Computed values

When tetragonal BeAu₂SiSe₄ (No. 121) is calculated with r²SCAN, the formation enthalpy is -0.26 eV atom⁻¹. When rhombohedral YLiSTe (No. 166) is calculated with PET-OMAD-S (machine-learned potential), the formation enthalpy is -1.58 eV atom⁻¹.